First-principles data

BeMg3Hg3S7 (R3m) was studied in LDA, where its density equals 4.897 g/cm³, its mean distance to the nearest neighbour equals 2.374 Å, its lattice constant a equals 3.946 Å, its lattice constant c equals 68.51 Å and its mean distance from the Mg site to its 4 nearest neighbours equals 2.417 Å. Pb$_6$S$_5$Se (C2/m) was studied in r²SCAN, where its volume equals 27.1 Å³/atom. Within PET-MAD-S 1.6 (machine-learned potential), NaInS$_2$ (sodium indium sulfide) (I$\bar{4}$2d) is found to have a formation energy of -1.10 eV/atom. GaAlO3 (R32) was studied in PBE, where its lattice constant a equals 4.941 Å, its lattice constant c equals 13.37 Å, its density equals 5.101 g/cm³ and its mean distance to the nearest neighbour equals 1.914 Å. the Ag-Al compound Ag$_3$Al (Fm$\bar{3}$m) was studied in MACE-MPA-0 (machine-learned potential), where its shear modulus (Hill average) equals 16.95 GPa, its Young's modulus (Hill average) equals 48.07 GPa, its elastic constant C11 equals 100.5 GPa, its elastic constant C12 equals 96.54 GPa, its elastic constant C44 equals 47.47 GPa and its Poisson's ratio (Hill average) equals 0.418. Within rVV10, 1T-VSe$_2$ (P$\bar{3}$m1) is found to have a formation energy of -0.64 eV/atom. Within PBEsol, Ti$_4$CN$_3$ (Pm$\bar{3}$m) (remark: without LO-TO splitting) is found to have a highest zone-center phonon of 624 cm-1. Within PBE+U, V$_3$O$_7$F (Cmmm) is found to have a magnetic moment of 0.00 μB/atom. CeRuPO (P4/nmm) (at 5 GPa) was studied in PBEsol, where its largest spin moment on one atom equals 0.311 μB. Within PET-OMAD-S (machine-learned potential), Hf$_2$ZrTiSi$_4$ (hafnium zirconium titanium silicide) (Pm) is found to have a bulk modulus of 143 GPa. CdZn5S6 (R3m) was studied in PBEsol, where its electron effective mass equals 0.16 m_e. Within EAM (force field), the Co-Mg compound CoMg$_2$ (P$\bar{3}$m1) is found to have a volume of 18.3 Å³/atom.